| Formula | Space group | Case | Theory | Remark | Total spin moment per cell [μB] | Maximum spin magnetic moment on a single atom [μB] |
|---|---|---|---|---|---|---|
| FeSrBaO4 | Cmcm, No. 63 | H_{i}⁰, 28-atom cell | HSE06 | - | 17 | 3.974 |
| CdZn5Te6 | R3 | Ga substituting for Zn (site 3 of 3), 1 in 20 | r2SCAN+D3(BJ) | doubtful: the moment doesn't fit the electron count, so bands are partly filled on this k-mesh | 0.750 | 0.186 |
| MoO3-II | P21/m | Lu substituting for Mo, 1 in 8 | TM | - | 3 | 1.210 |
| pentavanadium octasulfide | C2/m, No. 12 | B_{S} (site 2 of 3), 1 in 16 | r²SCAN | doubtful: the moment doesn't fit the electron count, so bands are partly filled on this k-mesh | 14.67 | 1.924 |
| MgVO3 | Cmcm | Se substituting for O (2-fold site), 1 in 18 | LDA | - | 6 | 1.212 |
| NaH2I | P21/m, No. 11 | Te_{I}, 1 in 8 | SCAN+rVV10 | - | 0.999 | 0.448 |
| KBe4As3 | P4/mmm | neutral K vacancy, 32-atom cell | PBEsol | doubtful | 0.013 | 0.001 |
| SnGeSi10 | Pmm2, No. 25 | In_{Sn}, 1 in 4 | LDA | doubtful | 0.209 | 0.040 |
| VTaNa2Se4 | P-6m2, No. 187 | I_{Se} (3-fold site), 1 in 16 | LDA | doubtful | 1.015 | 1.335 |
| gallia | Ia-3, No. 206 | Va_{Ga}⁰ (site 1 of 2), 40-atom cell | PBEsol+D3(BJ) | - | 3 | 0.599 |
| Fe2CuInSe4 | I-42m, No. 121 | Hg_{In}, 1 in 4 | r²SCAN | doubtful | 0.000 | 3.355 |
| Ga8Te3S5 | P1, No. 1 | P_{S} (site 4 of 5), 1 in 10 | HSE06+D3(BJ) | doubtful | 0.500 | 0.117 |
| PdSrF6 | R-3m, No. 166 | O_{F}, 1 in 24 | r²SCAN | - | 1 | 0.797 |
| Al3BP2As2 | R3m | neutral B vacancy, 32-atom cell | r²SCAN | - | 1 | 0.118 |
| Sr2SnO4 | P42/ncm | Ga substituting for Sn, 1 in 4 | r²SCAN | - | 1 | 0.238 |
| stannite CCdTS | - | Te_{Cu}, 1 in 8 | LDA | doubtful | 0.405 | 0.070 |
| InZnNO | Pca21, No. 29 | Va_{In}⁰, 32-atom cell | PBEsol | - | 3 | 0.597 |
| 2H-molybdenum diselenide | P63/mmc, No. 194 | Sn_{Mo}, 1 in 8 | rVV10 | doubtful: the moment doesn't fit the electron count, so bands are partly filled on this k-mesh | 1.291 | 0.269 |
| TlMo2O2Cl7 | Pmmn | neutral Cl vacancy (site 1 of 3), 24-atom cell | DD-RSH-CAM | - | 3 | 0.998 |
| SnPt2O6 | - | neutral Pt vacancy in a sheet, 27-atom cell | revTPSS | - | 0.000 | 0.424 |
| KScO2 | P63/mmc | N substituting for O, 1 in 16 | r²SCAN | - | 1 | 0.718 |
| Al2GaInO6 | R3m, No. 160 | Mg_{Ga}, 1 in 4 | r²SCAN | - | 0.997 | 0.471 |
| Cs2Li3GaO4 | Ibam | Mn substituting for Li (site 2 of 2), 1 in 12 | r²SCAN | doubtful: the moment doesn't fit the electron count, so bands are partly filled on this k-mesh | 4.111 | 3.744 |
| InCd2NaS4 | I-42m, No. 121 | Na_{In}⁰, 32-atom cell | TASK | - | 1.927 | 0.220 |